DFT results

## bare Ru(0001), HfCl4 adsorbed on a full inhibitor layer of diethyl sulfide (bound by Et2S → C2H5S* + C2H5*; 2.5 per nm²), less one molecule per cell,, 1.57 nm² cell, gas at 10 Pa
transition-state theory on rev-vdW-DF2//r²SCAN+rVV10 results
remark: not checked against measurements; with estimated vibrations
log10(θ) at adsorption-desorption equilibrium for the intact molecule, 250 °C, reactions ignored: 0.0